crystal	space group	case	functional	remark	result	expt.
monoclinic Pb₅Se₄Te	C2/m	neutral selenium vacancy (VSe) (site 1 of 2), 30-atom cell, from the pure elements	r2SCAN	doubtful: it includes the strain energy of another functional's geometry	defect formation energy 2.46 eV	-
orthorhombic Cu₂GeTe₃	Imm2	(100) slab, 8.5 Å film	PBEsol	doubtful	mean density of states in a window of roughly ±0.2 eV centred on EF 0.283 states/eV per atom	-
CuPt-ordered In₂SbAs	-	(11-20) slab, 6.8 Å film	PBE	-	IP 4.75 eV	-
triclinic Zr₂Ta₅C₇	P-1	neutral carbon vacancy (VC) (site 3 of 4), 28-atom cell	r2SCAN	-	mean density of states in a window of roughly ±0.4 eV centred on EF 0.278 states/eV per atom	-
monoclinic TiWAl₂Sn₂	Cc	-	PBEsol	-	mean Sn–neighbor distance (15 nearest neighbors) 3.232 Å; mean Al–neighbor distance (15 nearest neighbors) 3.232 Å	-
rock-salt CaO	Fm-3m	(110) slab, 5.1 Å film	PBE	-	surface energy 1.62 J/m2	CaO (Fm-3m): mean surface energy = 1.31 J/m² (296 K, total surface energy, heat of solution)
trigonal Hf₂SnS₆	P-3m1	neutral tin-on-sulfur antisite (SnS) (site 3 of 3), 36-atom cell	PBE+D3(BJ)	doubtful: the moment doesn't fit the electron count, so bands are partly filled on this k-mesh	net μ_spin per cell 0.998 μB; largest local magnetic moment (spin contribution) 0.116 μB	-
cubic NaLiAg₆I₈	F-43m	-	SCAN	doubtful: it includes the strain energy of another functional's geometry	enthalpy of formation -0.65 eV per atom	-